Simulation summary

| Formula | System | Functional | Remark | Result |
|---|---|---|---|---|
| O vacancy in the vicinity of the a-InGaZnO4/a-SiO2 interface (model no. 2) | 0.5 Å deep in a-InGaZnO4, measured from interface 2 | DFT (r2SCAN) | one site in one model; one charge is only metastable; the defect moves or rebonds away from this site; a lower structure may be missing; the same calculation in HSE06 missed its lab check | (+2/+1) charge transition level above the a-InGaZnO4 VBM 3.50 eV |
| interstitial H near the interface of amorphous Al2O3 on amorphous InGaZnO4 | 4.5 Å into the amorphous InGaZnO4 from interface 1, bonded to 1 O at charge +1, bonded to 1 Ga at charge -1 | DFT (r2SCAN) | one site in one model; a metastable level in HSE06; the glass itself may hold the carrier; the H stays a proton, with its electrons on the stack's own atoms; the same calculation in HSE06 missed its lab check | (0/-1) charge transition level above the a-InGaZnO4 VBM 0.15 eV |
| near-interfacial V_O in an amorphous HfO2/InGaZnO4 bilayer, both layers amorphous | layer: amorphous InGaZnO4, distance from interface 2: 6.5 Å, bonded atoms: 1 Ga + 1 In + 1 Zn | hybrid DFT (HSE06) | one site in one model; the glass itself may hold the carrier; a nearby site is lower; a lower state of another sort isn't counted; a lower structure may be missing; this method missed its lab check | (+2/0) charge transition level above the a-InGaZnO4 VBM 2.15 eV; separation between the amorphous InGaZnO4 conduction-band edge and the +2/0 trap level, EC − Et 0.47 eV; (+2/0) charge transition level above the a-HfO2 VBM 1.59 eV; separation between the amorphous HfO2 conduction-band edge and the +2/0 trap level, EC − Et 3.96 eV |